ordered Cd$_{0.5}$Zn$_{0.5}$S in P3m1, No. 156, -1% biaxial strain in the (0001) plane by r2SCAN+D3(BJ) => calculated band-gap energy 1.85 eV
Ga$_2$NAs in R3m, No. 160, at 6 GPa by PBEsol => cell volume per atom 15.7 A^3/atom
AgAuTe$_2$ in C2/m, No. 12 by PBEsol (remark: without LO-TO splitting) => ω$_{max}$(Γ) 178 cm⁻¹
CaAl2Te4 in P4/nbm, +0.5% biaxial strain in the (001) plane by PBEsol => E$_{strain}$ 0.280 meV per atom, mean in-plane stress (negative in compression) 0.294 GPa
Ti$_2$PdPtZn$_2$In$_2$ in P$\bar{4}$m2, No. 115 by HSE06 => density of states within about 0.2 eV of the Fermi energy 0.363 states/eV per atom
CsDyS$_2$ in P6$_3$/mmc, No. 194 by MS-B86bl => cell volume per atom 30.1 A^3/atom
ordered In$_{0.2}$Al$_{0.8}$Sb in Imm2, No. 44 by PET-OMAD-S (machine-learned potential) => Hill-averaged shear modulus G$_H$ 26.43 GPa, Young's modulus E in the Hill approximation 67.32 GPa, ν$_H$ 0.274, Vickers hardness predicted by an empirical model 3.991 GPa, aggregate compressional wave velocity V$_P$ 4.299 km s⁻¹, speed of sound (shear waves, polycrystal) 2.400 km s⁻¹
In$_3$PO$_7$ in R3m, No. 160 by PBEsol => electron effective mass m* 0.28 m_e
Ti$_3$Ru$_2$Cu in P4/mmm, No. 123 by PBEsol => cell volume per atom 14.1 A^3/atom
ordered Si$_{0.5}$Sn$_{0.5}$ in P$\bar{6}$m2, No. 187 by SCAN0 (remark: doubtful: the cell may not be fully relaxed) => cell volume per atom 26.6 A^3/atom
ordered In$_{0.25}$Al$_{0.75}$Sb$_{0.5}$As$_{0.5}$ in Cm, No. 8 by r2SCAN => orientationally averaged effective hole mass (harmonic average) 0.186 m_e
InSb$_3$SSe$_5$ in Cm, No. 8 by PET-OMAD-S+D3(BJ) (machine-learned potential) => incompressibility 48 GPa
HgCd4SSe4 in R3m by HSE12s (remark: without LO-TO splitting) => ω$_{max}$(Γ) 279 cm⁻¹
TaNi$_2$Al$_3$ in P4/mmm, No. 123 by vdW-DF => cell volume per atom 14.1 A^3/atom
SrNi2Si in R-3m by r2SCAN => ρ$_{0λ}$ within the basal plane 7.247 10⁻¹⁶ Ω m², bulk resistivity × MFP, c direction 96.69 10⁻¹⁶ Ω m²
Ba$_3$As$_2$P$_4$N$_8$O$_6$ in P$\bar{1}$, No. 2, +2.4% uniaxial strain along [001] by PBEsol => E$_{strain}$ 3.497 meV per atom, applied uniaxial stress (σ > 0 for tension) 3.442 GPa